With LAK on r2SCAN geometries, we obtain for a Ga atom (bonded to 4 O; 3.72 Å from the defect) at an O vacancy (charge 0; the missing O was bonded to 1 In and 2 Ga; nearest metals Ga at 1.4 Å, Ga at 2.0 Å, In at 2.1 Å, Ga at 3.4 Å and Ga at 3.4 Å) in amorphous In-Ga mixed oxide with a molar In-to-Ga ratio of 1:2 (remark: such values missed their lab check; a learned potential made the glass; the sign means little, as η is near 1) a quadrupole interaction constant C_Q of the ⁷¹Ga nucleus of 14.8 MHz.
With r2SCAN meta-GGA, we obtain for a Ga atom (bonded to 5 O; 3.83 Å from the defect) at interstitial H (charge +1; as a hydroxyl; nearest metals In at 2.3 Å, Ga at 2.4 Å, In at 2.5 Å, Ga at 2.6 Å and Ga at 2.9 Å) in a-InGaZnO4 (remark: such values missed their lab check; a learned potential made the glass) a quadrupole interaction constant C_Q of the ⁷¹Ga nucleus of 10.4 MHz and an asymmetry ηQ of the quadrupole coupling tensor of 0.81.
With LAK on r2SCAN geometries, we obtain for a Ga atom (bonded to 4 O; 2.80 Å from the defect) at interstitial H (charge -1; as a hydroxyl; nearest metals Ga at 2.3 Å, Zn at 2.5 Å, Ga at 2.8 Å, Zn at 2.8 Å and Ga at 2.9 Å) in amorphous In-Ga-Zn oxide (In:Ga:Zn = 1:3:2) (remark: such values missed their lab check; a learned potential made the glass; metals trap two of the electrons, and in HSE06 such forms are almost never as stable as charge +1; the sign means little, as η is near 1) a quadrupole interaction constant C_Q of the ⁷¹Ga nucleus of 22.4 MHz.
With LAK on r2SCAN geometries, we obtain for a Ga atom (bonded to 4 O; 3.90 Å from the defect) at interstitial H (charge +1; as a hydroxyl; nearest metals Zn at 2.5 Å, Zn at 2.5 Å, Zn at 2.5 Å, Zn at 2.9 Å and Ga at 2.9 Å) in amorphous Ga-Zn oxide (Ga:Zn = 1:2) (remark: such values missed their lab check; a learned potential made the glass; the sign means little, as η is near 1) a quadrupole interaction constant C_Q of the ⁷¹Ga nucleus of 16.1 MHz.
Calculations on a Ga atom (bonded to 6 O at 1.91 to 2.13 Å) in non-crystalline In–Ga–Zn oxide with [In]:[Ga]:[Zn] = 4:1:1 (pristine, quenched model 4) with LAK on r2SCAN geometries (remark: such values missed their lab check; a learned potential made the glass) yield a quadrupole interaction constant C_Q of the ⁷¹Ga nucleus of 11.2 MHz.
With r2SCAN meta-GGA, we obtain for a Ga atom (bonded to 5 O; to 4 O without the defect; 3.97 Å from the defect) at an O vacancy holding one H (charge -1; as H on metal; the missing O was bonded to 3 Ga; nearest metals Ga at 1.1 Å, Ga at 1.6 Å, Ga at 2.5 Å, Ga at 3.1 Å and Ga at 3.4 Å) in amorphous Ga2O3 (remark: such values missed their lab check; a learned potential made the glass; metals trap two of the electrons, and in HSE06 such forms are almost never as stable as charge +1) a quadrupole interaction constant C_Q of the ⁷¹Ga nucleus of 17.6 MHz and an asymmetry ηQ of the quadrupole coupling tensor of 0.70.
With r2SCAN with semicore states, we obtain for a Ga atom (bonded to 4 O at 1.82 to 1.89 Å) in non-crystalline In–Ga–Zn oxide with [In]:[Ga]:[Zn] = 3:1:2 (pristine, quenched model 7) (remark: such values missed their lab check; a learned potential made the glass) a quadrupole interaction constant C_Q of the ⁷¹Ga nucleus of 9.3 MHz.
Calculations on a Ga atom (bonded to 5 O; 2.06 Å from the defect) at an O vacancy holding one H (charge +1; as H on metal; the missing O was bonded to 1 In and 2 Ga; nearest metals Ga at 2.1 Å, Ga at 2.5 Å, In at 3.1 Å, Ga at 3.2 Å and Ga at 3.6 Å) in amorphous In-Ga oxide (In:Ga = 2:1) with HSE06 on r2SCAN geometries (remark: such values missed their lab check; a learned potential made the glass; the sign means little, as η is near 1) yield a quadrupole interaction constant C_Q of the ⁷¹Ga nucleus of -10.1 MHz.
Calculations on a Ga atom (bonded to 4 O; 3.68 Å from the defect) at an O vacancy holding two H (charge 0; as two H on metals; the missing O was bonded to 2 Ga and 1 Zn; nearest metals Ga at 1.8 Å, Zn at 1.9 Å, Ga at 2.2 Å, Zn at 3.2 Å and Ga at 3.2 Å) in amorphous Ga-Zn mixed oxide with a molar Ga-to-Zn ratio of 1:1 with LAK on r2SCAN geometries (remark: such values missed their lab check; a learned potential made the glass) yield a quadrupole interaction constant C_Q of the ⁷¹Ga nucleus of 17.8 MHz.
Calculations on a Ga atom (bonded to 5 O; 2.71 Å from the defect) at an O vacancy holding two H (charge 0; as two H on metals; the missing O was bonded to 2 In and 1 Zn; nearest metals In at 2.0 Å, Zn at 2.3 Å, In at 2.4 Å, Ga at 2.8 Å and Ga at 3.4 Å) in non-crystalline In–Ga–Zn oxide with [In]:[Ga]:[Zn] = 3:2:1 with HSE06 on r2SCAN geometries (remark: such values missed their lab check; a learned potential made the glass) yield a quadrupole interaction constant C_Q of the ⁷¹Ga nucleus of -26.0 MHz.
With LAK on r2SCAN geometries, we obtain for a Ga atom (bonded to 4 O; 2.78 Å from the defect) at an O vacancy (charge +2; the missing O was bonded to 1 Ga and 2 Zn; nearest metals Zn at 1.9 Å, Ga at 2.4 Å, Zn at 2.5 Å, Ga at 2.8 Å and Zn at 3.6 Å) in amorphous In-Ga-Zn oxide (In:Ga:Zn = 1:3:6) (remark: such values missed their lab check; a learned potential made the glass) a quadrupole interaction constant C_Q of the ⁷¹Ga nucleus of 10.7 MHz.
Calculations on a Ga atom (bonded to 5 O; 3.91 Å from the defect) at an O vacancy (charge 0; the missing O was bonded to 1 In, 1 Ga and 1 Zn; nearest metals Zn at 1.7 Å, In at 1.8 Å, Ga at 2.4 Å, Zn at 2.9 Å and In at 3.2 Å) in non-crystalline In–Ga–Zn oxide with [In]:[Ga]:[Zn] = 2:1:2 with r2SCAN meta-GGA (remark: such values missed their lab check; a learned potential made the glass) yield a quadrupole interaction constant C_Q of the ⁷¹Ga nucleus of -17.6 MHz and an asymmetry ηQ of the quadrupole coupling tensor of 0.30.
With r2SCAN meta-GGA, we obtain for a Ga atom (bonded to 4 O; 3.70 Å from the defect) at an O vacancy holding one H (charge +1; as H on metal; the missing O was bonded to 1 In, 1 Ga and 1 Zn; nearest metals In at 1.8 Å, Zn at 2.5 Å, Ga at 2.6 Å, In at 3.2 Å and Zn at 3.4 Å) in amorphous In-Ga-Zn oxide (In:Ga:Zn = 1:1:4) (remark: such values missed their lab check; a learned potential made the glass) a quadrupole interaction constant C_Q of the ⁷¹Ga nucleus of 8.3 MHz and an asymmetry ηQ of the quadrupole coupling tensor of 0.26.
Calculations on a Ga atom (bonded to 4 O; 3.99 Å from the defect) at an O vacancy (charge 0; the missing O was bonded to 1 In and 2 Zn; nearest metals In at 1.8 Å, Zn at 1.8 Å, Zn at 2.2 Å, Zn at 2.8 Å and In at 3.4 Å) in amorphous In-Ga-Zn oxide (In:Ga:Zn = 1:1:2) with LAK on r2SCAN geometries (remark: such values missed their lab check; a learned potential made the glass; the sign means little, as η is near 1) yield a quadrupole interaction constant C_Q of the ⁷¹Ga nucleus of -13.7 MHz.
Calculations on a Ga atom (bonded to 4 O; 3.54 Å from the defect) at an O vacancy (charge +2; the missing O was bonded to 2 In and 2 Zn; nearest metals Zn at 1.8 Å, Zn at 2.1 Å, In at 2.3 Å, In at 2.7 Å and Ga at 3.3 Å) in non-crystalline In–Ga–Zn oxide with [In]:[Ga]:[Zn] = 2:1:1 with LAK on r2SCAN geometries (remark: such values missed their lab check; a learned potential made the glass; includes a lasting rearrangement of the glass) yield a quadrupole interaction constant C_Q of the ⁷¹Ga nucleus of 9.7 MHz.
With r2SCAN meta-GGA, we obtain for a Ga atom (bonded to 4 O and 1 H; to 4 O without the defect; 2.04 Å from the defect) at interstitial H (charge -1; as H on metal; nearest metals In at 1.8 Å, Ga at 2.0 Å, Ga at 2.6 Å, Zn at 2.8 Å and In at 3.4 Å) in non-crystalline In–Ga–Zn oxide with [In]:[Ga]:[Zn] = 5:1:3 (remark: such values missed their lab check; a learned potential made the glass; usually not the lowest form at this charge) a quadrupole interaction constant C_Q of the ⁷¹Ga nucleus of 14.1 MHz and an asymmetry ηQ of the quadrupole coupling tensor of 0.25.
Calculations on a Ga atom (bonded to 4 O at 1.81 to 1.95 Å) in non-crystalline In–Ga–Zn oxide with [In]:[Ga]:[Zn] = 3:1:1 (pristine, quenched model 4) with r2SCAN with semicore states (remark: such values missed their lab check; a learned potential made the glass) yield a quadrupole interaction constant C_Q of the ⁷¹Ga nucleus of 36.6 MHz.
Calculations on a Ga atom (bonded to 4 O; 2.73 Å from the defect) at an O vacancy (charge 0; the missing O was bonded to 1 In and 2 Ga; nearest metals Ga at 1.5 Å, In at 1.9 Å, Ga at 2.4 Å, Ga at 2.7 Å and Ga at 3.5 Å) in amorphous In-Ga mixed oxide with a molar In-to-Ga ratio of 3:1 with HSE06 on r2SCAN geometries (remark: such values missed their lab check; a learned potential made the glass) yield a quadrupole interaction constant C_Q of the ⁷¹Ga nucleus of -13.0 MHz.
Calculations on a Ga atom (bonded to 4 O at 1.82 to 1.89 Å) (the lower in coupling of 2 such) in non-crystalline In–Ga–Zn oxide with [In]:[Ga]:[Zn] = 2:2:1 (pristine, quenched model 7) with LAK on r2SCAN geometries (remark: such values missed their lab check; a learned potential made the glass) yield a quadrupole interaction constant C_Q of the ⁷¹Ga nucleus of -9.9 MHz.